DFT results

According to PW91, the (110) surface of zinc-blende aluminum monophosphide [F-43m, cubic] (13.6 Å film) (remark: doubtful: it includes the strain energy of another functional's geometry) has a surface formation energy of 0.95 J/m^2.
According to PBEsol, Y4Sc2In2SN7 [Imm2] (far pair) has a calculated E_LUMO − E_HOMO of 0.000 eV.
According to PBE+D3(BJ), the (11-20) surface of CdHgS2 [P3m1, trigonal] (8.4 Å film) has a conduction band minimum below the vacuum level of 4.42 eV.
According to PBE+D3(BJ), Sn substituting for As in RhAsI [P3m1] (1 in 9) (remark: doubtful) has a c of 5.368 angstrom.
At the PBE level, Li2CoTiO4 [C2/m, monoclinic] shows a bulk modulus B of 117 GPa.
According to r²SCAN, Ba-site K in Ba2H3NO6 [P-62m, hexagonal] (1 in 4) has a total spin magnetic moment of the cell of 0.998 μ_B and a maximum site-projected spin moment of 0.133 μ_B.
According to PBEsol, Fe2CoCu [Pmmm] has a near-Fermi-level density of states (DOS, window half-width ≈ 0.2 eV) of 0.918 states/eV per atom, an average vF of 2.956 10⁵ m/s, a DOS spin polarization near EF of -62.15 % and a maximum site-projected spin moment of 2.601 μ_B.
At the BLYP level, the (110) surface of orthorhombic tridymite (silicon(IV) oxide) [C222_1, orthorhombic] (4.4 Å film) shows a VBM depth below vacuum of 8.15 eV. Experiment gives SiO2 (amorphous) an ionisation energy of 9.4 eV.
According to PBEsol, a neutral O vacancy (site 4 of 4) in HfZr2TiO8 [Cmm2] (24-atom cell) (remark: doubtful: the moment doesn't fit the electron count, so bands are partly filled on this k-mesh) has a total spin magnetic moment of the cell of 0.500 μ_B and a maximum site-projected spin moment of 0.148 μ_B.
According to MACE-MPA-0 (machine-learned potential), ThHf3Pd12 [P-3m1, trigonal] has a V/N of 16.8 A^3/atom.
According to HSE06@PBE, the (100) surface of t-zirconium(IV) oxide (3.6 Å film) has a calculated minimum direct energy gap of 5.487 eV. As measured, ZrO2 (tetragonal, P42/nmc) has a smallest direct gap of 5.87 eV (film, nanostructure, 5 nm layers in Al2O3 nanolaminate, Al2O3 absorption subtracted, optical transmission and reflection).
According to WC, the (311) surface of cubic strontium difluoride [Fm-3m, cubic] (10.4 Å film) has a calculated band-gap energy of 5.56 eV.